Computed values

According to SCAN, La2AgAuO4 in P-1 has a me* of 0.61 m_0.